First-principles data

| compound | case | method | remark | core-level Si 2p3/2 binding-energy shift (relative to Si bonded to 4 O in gaseous Si(OEt)4) [eV] | initial-state part of the Si 2p3/2 shift (relative to Si bonded to 4 O in gaseous Si(OEt)4) [eV] | final-state (screening) part of the Si 2p3/2 shift (relative to Si bonded to 4 O in gaseous Si(OEt)4) [eV] |
|---|---|---|---|---|---|---|
| non-crystalline SiO2 carrying 4.1 OH per nm² of surface | Si atom (in C4H10O2Si; bonded to 2 O, and to 2 O of the surface) of the adsorbed product of the step O-H* + O-Si(OEt)3* → (O)2Si(OEt)2* + EtOH (earlier: Si(OEt)4 binds at O-H and loses OEt as EtOH), coverage 0.69 per nm² | r2SCAN ΔSCF on r2SCAN+rVV10 geometries | not checked against measurements; one small patch, and a learned potential made the glass; the surface is metastable, as it has a lower form; the product may have lower forms | 1.09 | 1.62 | -0.53 |